First-principles data

Measurements on InGaO3 (C2/m) find a band gap of 3.3 eV (β-Ga2O3 type, approximate). When monoclinic InGaO3 (C2/m) is calculated with HSE06@PBE, the calculated minimum vertical band gap is 3.106 eV.
When the point defect V_Sc^0 in YScAlN3 (P3m1) (24 atoms per supercell, pure elements as reference) is calculated with DFT (PBE), the E_f is 9.19 eV.